First-principles data

K2CaC2O6 in R-3m; vdW-DF-cx; effective mass of electrons 1.16 m_e
Mg8S4Te3Se in P3m1; PBE; effective mass of electrons 0.24 m_e